Formula	Symmetry	System	Method	Result
AlRuNi₂C	P4/mmm, no. 123	-	HSE06	C33 583.2 GPa; C44 96.76 GPa; ν_VRH 0.312; speed of sound (longitudinal, polycrystalline) 7.050 km s⁻¹; transverse acoustic velocity v_T in polycrystalline form 3.688 km s⁻¹; Debye characteristic temperature from elastic data 550.9 K
Zr₆SiSb₂	P-62m, no. 189	-	PBEsol	C33 192.1 GPa; C44 73.72 GPa; ν_VRH 0.280; speed of sound (longitudinal, polycrystalline) 5.454 km s⁻¹; transverse acoustic velocity v_T in polycrystalline form 3.016 km s⁻¹; Debye characteristic temperature from elastic data 362.2 K
Cd₃Be₂S₃Te₂	I-4m2, no. 119	-	PBEsol	C33 89.55 GPa; C44 29.07 GPa; ν_VRH 0.330; speed of sound (longitudinal, polycrystalline) 4.283 km s⁻¹; transverse acoustic velocity v_T in polycrystalline form 2.159 km s⁻¹; Debye characteristic temperature from elastic data 251.5 K
Y₄AlS₃	I4/mmm, no. 139	-	PBEsol	C33 209.5 GPa; C44 33.28 GPa; ν_VRH 0.247; speed of sound (longitudinal, polycrystalline) 5.739 km s⁻¹; transverse acoustic velocity v_T in polycrystalline form 3.327 km s⁻¹; Debye characteristic temperature from elastic data 393.6 K
Ba₂AlBi₅	I4mm, no. 107	-	r2SCAN	C33 31.74 GPa; C44 16.91 GPa; ν_VRH 0.333; speed of sound (longitudinal, polycrystalline) 2.323 km s⁻¹; transverse acoustic velocity v_T in polycrystalline form 1.162 km s⁻¹; Debye characteristic temperature from elastic data 119.4 K
ZrRhAl5	P4/mmm	-	r2SCAN	C33 251.7 GPa; C44 76.56 GPa; ν_VRH 0.233; speed of sound (longitudinal, polycrystalline) 7.045 km s⁻¹; transverse acoustic velocity v_T in polycrystalline form 4.159 km s⁻¹; Debye characteristic temperature from elastic data 535.5 K
CaAgSb	P-6m2, no. 187	-	PBEsol	C33 48.97 GPa; C44 23.85 GPa; ν_VRH 0.269; speed of sound (longitudinal, polycrystalline) 3.812 km s⁻¹; transverse acoustic velocity v_T in polycrystalline form 2.144 km s⁻¹; Debye characteristic temperature from elastic data 242.8 K
Hf3Ru4Al	R-3m	-	HSE06	C33 348.7 GPa; C44 121.7 GPa; ν_VRH 0.279; speed of sound (longitudinal, polycrystalline) 5.395 km s⁻¹; transverse acoustic velocity v_T in polycrystalline form 2.987 km s⁻¹; Debye characteristic temperature from elastic data 393.9 K
Y4PdAu2Zn	R-3m	on the lattice of Y4PdCu2Zn	PBEsol	C33 176.9 GPa; C44 35.13 GPa; ν_VRH 0.346; speed of sound (longitudinal, polycrystalline) 4.217 km s⁻¹; transverse acoustic velocity v_T in polycrystalline form 2.046 km s⁻¹; Debye characteristic temperature from elastic data 249.3 K
NiIr7	I4/mmm	-	PBEsol	C33 576.1 GPa; C44 236.5 GPa; ν_VRH 0.263; speed of sound (longitudinal, polycrystalline) 5.473 km s⁻¹; transverse acoustic velocity v_T in polycrystalline form 3.106 km s⁻¹; Debye characteristic temperature from elastic data 429.8 K
SrCd₂Sb₂	P-3m1, no. 164	-	PBEsol	C33 64.43 GPa; C44 11.65 GPa; ν_VRH 0.314; speed of sound (longitudinal, polycrystalline) 3.284 km s⁻¹; transverse acoustic velocity v_T in polycrystalline form 1.710 km s⁻¹; Debye characteristic temperature from elastic data 184.0 K
Au6NiBi	P4/mmm	on the lattice of Pd6NiBi	PBEsol	C33 325.1 GPa; C44 57.13 GPa; ν_VRH 0.444; speed of sound (longitudinal, polycrystalline) 4.215 km s⁻¹; transverse acoustic velocity v_T in polycrystalline form 1.343 km s⁻¹; Debye characteristic temperature from elastic data 183.7 K
SbSeBr (antimony selenide bromide)	P6₃mc, no. 186	-	rev-vdW-DF2	C33 28.32 GPa; C44 10.27 GPa; ν_VRH 0.268
Mg4As2N	I4/mmm	-	r2SCAN	C33 153.6 GPa; C44 23.14 GPa; ν_VRH 0.312; speed of sound (longitudinal, polycrystalline) 5.884 km s⁻¹; transverse acoustic velocity v_T in polycrystalline form 3.076 km s⁻¹; Debye characteristic temperature from elastic data 400.5 K
PbHg₂SeTe₂	I4/mmm, no. 139	-	PBEsol	C33 76.00 GPa; C44 13.27 GPa; ν_VRH 0.338; speed of sound (longitudinal, polycrystalline) 2.918 km s⁻¹; transverse acoustic velocity v_T in polycrystalline form 1.444 km s⁻¹; Debye characteristic temperature from elastic data 159.9 K
ZrPt5Cu2	I4/mmm	-	HSE06	C33 239.7 GPa; C44 123.7 GPa; ν_VRH 0.340; speed of sound (longitudinal, polycrystalline) 4.351 km s⁻¹; transverse acoustic velocity v_T in polycrystalline form 2.145 km s⁻¹; Debye characteristic temperature from elastic data 291.6 K